At the r2SCAN meta-GGA level, Zr$_3$Pt$_2$AuZn$_3$ in P$\bar{6}$2m shows a Zn NQCC (absolute value) of 7.70 MHz and a highest-frequency Zn NQR line of 2.09 MHz. At the r2SCAN meta-GGA level, Sr2Ta2O7 in Cmcm shows a ⟨V$_{Bader}$⟩(Sr) of 16.7 Å^3, a ⟨V$_{Bader}$⟩(Ta) of 9.1 Å^3 and a ⟨V$_{Bader}$⟩(O) of 14.6 Å^3.